[r²SCAN with HSE06 band edges] Ba4Zr3O10 (space group No. 139), N substituting for O, Wyckoff 4c, x = 0, y = 0.5, z = 0, in the chemical potential limit that most favors the defect (remark: further charges may be stable): midgap formation energy = 1.51 eV
[r²SCAN+rVV10 with HSE06 band edges] MgIn2SnAs4 (space group I-42m), Zn on In's site, in the growth that favours it most: midgap formation energy = 0.64 eV